First-principles data

Calculations on an O atom (neighbours Zn at 1.91 Å (which has 4 O), Ga at 1.97 Å (5 O), In at 2.10 Å (5 O); 3.74 Å from the defect) at an O vacancy holding one H (charge -1; as H on metal; the missing O was bonded to 2 In and 2 Ga; nearest metals Ga at 2.1 Å, In at 2.4 Å, Ga at 2.4 Å, In at 2.8 Å and In at 3.2 Å) in a-InGaZnO4 cooled at a rate of 270 × 10¹² K/s with r²SCAN (remark: not checked against measurements; a learned potential made the glass; it may ionize in a larger cell; metals trap two of the electrons, and in HSE06 such forms are almost never as stable as charge +1; includes a lasting rearrangement of the glass; without the cell's charged background, about 0.2 eV higher per unit of positive charge; with the core hole its sign may differ) yield an initial-state O 1s binding-energy shift (relative to its element's mean in the defect-free film) of -0.50 eV and an initial-state O 1s binding-energy shift (relative to the same atom without the defect) of -0.87 eV. Calculations on an O atom (bonded to 3 In; 3.93 Å from the defect) at interstitial H (charge +1; as a hydroxyl; nearest metals In at 2.3 Å, In at 2.6 Å, Zn at 2.6 Å, In at 2.6 Å and In at 2.8 Å) in amorphous In-Ga-Zn oxide (In:Ga:Zn = 4:1:1) with r²SCAN (remark: not checked against measurements; a learned potential made the glass; without the cell's charged background, about 0.2 eV higher per unit of positive charge; with the core hole its sign may differ) yield an initial-state O 1s binding-energy shift (relative to its element's mean in the defect-free film) of -0.12 eV and an initial-state O 1s binding-energy shift (relative to the same atom without the defect) of 0.09 eV.